Calculated properties

formula  symmetry  functional  remark  result
Fe4InTi3  P4/mmm  DFT-HSE06  -  density of states within about 0.2 eV of the Fermi energy 0.212 states/eV per atom
Co6TaW  Pmm2  DFT-r2SCAN  doubtful: it includes the strain energy of another functional's geometry  formation energy 0.0 eV per atom